When the (11-20) surface of CsSbF6 (space group R-3) (12.2 Å film) is calculated with revPBE+D3, the surface energy γ is 0.26 J/m^2.